[r²SCAN] Mn₃Al in Pm-3m: net spin moment = 0.00 μB/atom
[r2SCAN+rVV10] Li₄In₁₁Sb in I4/mmm: net spin moment = 0.00 μB/atom
[r2SCAN+U+rVV10] YCuO₃ in Pnma: net spin moment = 0.00 μB/atom
[r²SCAN] Na₆NiSi₂ in P-3m1: net spin moment = 0.00 μB/atom
[r²SCAN] Na₃GaVO₄ in P3m1: net spin moment = 0.00 μB/atom
[r²SCAN] Ti3MoC4 in Cmmm: net spin moment = 0.00 μB/atom
[r²SCAN] rutile SnO₂ in P4₂/mnm: net spin moment = 0.00 μB/atom
[r²SCAN] Ba₂Pd in P6₃/mmc: net spin moment = 0.00 μB/atom